DFT results

When the etch step F2(g) → F (on a further Si and a further Si) + F (on the site's own Si), with the surface's Si-Si parted (the first reaction of F2 near the Si-Ge back bond of (*Ge)2SiF2; once the site has reacted with 1 F2; Ge in place of three of the site's Si neighbours) on dimer-reconstructed Si(100)-(2×1) surface with each dimer atom capped by one F (1.18 nm² cell) is calculated with r2SCAN+rVV10 (remark: the saddle may be that of another motion), the zero-point correction to the activation barrier (from the adsorbed state) is -0.01 eV and the zero-point correction to the transition-state energy (relative to the separated reactants) is 0.02 eV. We ran r2SCAN+rVV10 on the etch step (*O)2SiF2 + CF2(g) → (*O)SiF2-CF2-*O (CF2 inserting into the Si-O back bond) on OH-terminated α-quartz SiO2(0001) (geminal silanols, 9.7 OH/nm²) (1.44 nm² cell) and found that its zero-point correction to the activation barrier (from the adsorbed state) is 0.03 eV, its zero-point correction to the transition-state energy (relative to the separated reactants) is 0.08 eV, its zero-point correction to the adsorption energy before reaction is 0.05 eV and its zero-point correction to the reaction energy (from the separated reactants to the product) is 0.11 eV. When the reaction SnCl2(g) → SnCl2* (addition to dangling bonds; the Sn atom bridges the two sites) at neighbouring atoms of two dimers in one row (bare Ge and bare Ge) on bare silicon (001) wafer surface, 2×1 reconstructed (2.36 nm² cell) is calculated with r2SCAN+rVV10 (remark: other bonds change too; the saddle covers only part of the step; the saddle may be that of another motion), the zero-point correction to the activation barrier (from the adsorbed state) is 0.00 eV and the zero-point correction to the transition-state energy (relative to the separated reactants) is 0.04 eV.